First-principles data

We ran r2SCAN+rVV10 on an Ar(110) (Fm-3m)/Bi2Se3O10(100) (C2/c) stack, coincidence cell 3 and found that its work of separation is 0.0961 J/m², its shortest distance across is 3.20 Å and its interface dipole is -0.269 eV.